Calculated properties

## cubic MnFePtAl (F-43m)
r2SCAN results
Drude plasma energy ħΩ_p: 3.43 eV
rms electron group velocity at EF: 4.05 ×10⁵ m/s
ρ·λ: 19.3 ×10⁻¹⁶ Ω m²
transport spin polarisation: 47 %